HSE06 gives In on Si's site next to Se on Si's site in diamond cubic Si [Fd-3m] (charge 0, spin 1/2, about C3v symmetry, nucleus: In with 3 Si at 2.51 Å and 1 Se at 2.74 Å, part of the defect, 4.12 Å from the atom with the most spin) (remark: probably depends on the cell's size; the isotropic part lacks core polarization) an isotropic hyperfine coupling constant a_iso for ¹¹⁵In of 15.7 MHz and a b(¹¹⁵In) (A∥ = a + 2b) of 6.19 MHz.